Computed values

TiMo3N2 (No. 44), shear strain of +2.25% between the [010] and [100] directions by DFT-PBEsol -> ⟨dNN⟩ 2.065 Å, minimum first-shell distance around Mo 2.069 Å, longest Mo–neighbour distance in the first coordination sphere 2.117 Å
Be3CdO4 (No. 38), same cell size and shape as Be3CuO4 by DFT-PBE -> ⟨dNN⟩ 1.632 Å, average of the 4 shortest interatomic distances from the Cd site 2.054 Å
Al4TeSeS2 (P3m1), +1.5% biaxial strain in the (0001) plane, other dimensions held by PBE+D3(BJ) -> ⟨dNN⟩ 2.454 Å, minimum first-shell distance around Al 2.381 Å, longest Al–neighbour distance in the first coordination sphere 2.608 Å
La2PtAu (Amm2), +2.4% shear strain between [010] and [100] by DFT-PBEsol -> ⟨dNN⟩ 3.036 Å, minimum first-shell distance around Pt 3.033 Å, longest Pt–neighbour distance in the first coordination sphere 3.235 Å